Simulation summary

Calculations on *HCHO → *HCO + *H on CH2CHCH2*-precovered Mo(110), 2.7 CH2CHCH2* nm⁻² (1.12 nm² surface supercell) with optB88-vdW//rev-vdW-DF2 (remark: not checked against measurements) yield a reaction energy (each species adsorbed separately) of -0.58 eV.
Calculations on Be at the coincidence interface between Cu(111) and bcc Ta(110) (most stable site, 1 solute atom per 0.78 nm² of interface area, commensurate at 14:10 surface cells, rotation 10.2°, ε(Ta) = 3.1% and -2.7%) with r²SCAN (remark: an idealized interface, with no sites tried inside the Ta) yield a shortest Be-Cu distance from the solute of 2.26 Å, a shortest Be-Ta distance from the solute of 2.55 Å and a Voronoi volume of the Be solute of 10.7 Å³.
Calculations on an ordered monolayer of the phosphonic acid C12H27O3P (R-PO(OH)2 → RPO3* + H2, R = dodecyl) on clean NiAl(110) surface (packing density 3.46 molecules/nm², 2 per supercell) with rev-vdW-DF2 (remark: this kind of calculation missed its lab check; such changes were mostly too negative; the molecules pull a cation off the surface, and may etch it) yield a change in work function on coating of -1.31 eV.
With r2SCAN+rVV10, we obtain for the removal of one surface atom as GaH3(g) on initially clean GaAs(110) after adsorption of 11.8 H atoms per nm² (surface unit cell of 1.35 nm²) (remark: not checked against measurements; a rebuilt layer, which a real surface needn't reach; an upper bound) a removal energy (at the easiest site found, with any ligands taken from the surface) of 2.74 eV.